Computed values

ReSSe (space group P-6m2) / DFT (r2SCAN) / DOS near E_F (about ±0.2 eV) 0.828 states/eV per atom
InBP2 (space group R3m) / PET-OMat-S (machine-learned potential) / heat of formation 0.14 eV/atom
Cu2GePAs (space group P4mm) / PET-MAD-S 1.6 (machine-learned potential) / cell volume per atom 17.2 A^3/atom
In2AlN2As (space group P3m1) / PBEsol+D3(BJ) / cell volume per atom 16.4 A^3/atom